DFT results

4-fold coordinated vacancy with a neighboring Sn atom in HfO2 at a relative chemical potential Δμ(O) of −2 eV
functional: VASP (PBEsol, Makov-Payne)
first-electron thermal trap depth below the CBM: 2.02 eV
optical trap depth of the first electron: 3.41 eV
U_eff: -0.494 eV